With PBEsol on HSE06 geometries, we obtain for a substitutional technetium dopant in diamond cubic Si (Fd-3m, no. 227) (charge 0, spin 1/2, about D2d symmetry, nucleus: Si with 3 Si at 2.36 Å and 1 Tc at 2.37 Å, 2.37 Å from the atom with the most spin, mean of 4 alike) (remark: another electronic state than HSE06's; not a gapped ground state in this method) a ∫(ρ↑ − ρ↓) dV over the atom's Voronoi cell of 0.002 electrons.
With HSE06, we obtain for Cr on Hf's site in monoclinic HfO2 (P21/c) (charge -2, spin 2, about C1 symmetry, nucleus: Cr with 4 O at 1.98 to 2.13 Å, part of the defect and with the most spin) a ∫(ρ↑ − ρ↓) dV over the atom's Voronoi cell of 3.712 electrons, a s-orbital spin population in the atom's PAW sphere of 0.053 electrons, a p contribution to the site's PAW-sphere spin magnetisation of 0.027 electrons and an integrated d spin density inside the atomic PAW sphere of 3.578 electrons.